Simulation summary

the reaction Ru(EtCp)* + H* → Ru* + EtCpH* on Ru(0001), EtCpH: 1-ethylcyclopentadiene; RPBE//rev-vdW-DF2 (remark: the saddle has no imaginary mode on a rigid slab; the saddle is only one stage's, and another may be higher; DFT didn't follow the whole path); E_a relative to separately adsorbed reactants: 2.36 eV
surface step CH₃C(O)CHC(CH₂)O* + O* → CH₂C(O)CHC(CH₂)O* + OH* on the (111) face of molybdenum; r2SCAN+rVV10//rev-vdW-DF2 (remark: the same calculation in rev-vdW-DF2 missed its lab check); E_a relative to separately adsorbed reactants: 0.70 eV